Compound & Functional & Remark & σ of ε(+1/-1) over sites [eV] & std. dev. of ε(+1/-1) across sites, each charge state taken after any hop to lower energy [eV] \\
\hline
an O vacancy holding one H in amorphous In-Si oxide (In:Si = 14:1) & HISS & a learned potential made the glass; not checked against measurements; some of its traps are shallow in r2SCAN, and may ionise in a larger cell; leaves out sites that trap nothing; at some sites another trap is over 1 eV lower & 0.41 & 0.46 \\